Formula	System	Theory	Remark	Activation barrier in the forward direction [eV]	Reverse barrier [eV]	Reaction energy [eV]
a Si dangling bond (backed by three O) near the interface of nitrided SiO2 on Si(001)	5.8 Å into the amorphous SiO2 from interface 1, total charge 0, reaction: Si-H → bare Si + H on a nearby anion	HISS	one path at one site in one model; the same calculation in HSE06 missed its lab check	3.93	1.28	2.65